heavily Zn-doped γ-InSe (R3m), [Zn] = 3.4×10²⁰ cm⁻³ (2% of In sites), 3D bulk layered phase, charge-neutral ordered dopants, site bonded to 3 Se and 1 In, lower half of its layer along z, undoped r2SCAN+rVV10 cell, 3m dopant site, no spin-orbit by LAK on r²SCAN+rVV10 geometries (remark: not checked against measurements; another form is close in energy, and other methods may prefer it) => depth of E_F below the valence-band edge for rigid undoped-host bands with the same hole count 0.237 eV, density of states at the Fermi energy for a rigid-band model of the pristine host with equal hole density 2.4e+21 per eV per cm³
splitting of adsorbed AlCl₃ into adsorbed AlCl₂ and one chlorine adatom on the Al-terminated (001) face of theta-phase CuAl₂ precovered with iodine at an areal density of 6.8 atoms/nm², slab area 1.46 × 10⁻¹⁴ cm² per cell by rev-vdW-DF2 (remark: this method missed its lab check on clean surfaces' barriers; the saddle has no imaginary mode on a rigid slab; the surface itself rearranges; the layer rearranges into a higher form than its reference, and a lower one may exist; it binds differently on the clean surface) => difference in gas-referenced transition-state energy between the covered and clean surfaces (covered − clean) 1.81 eV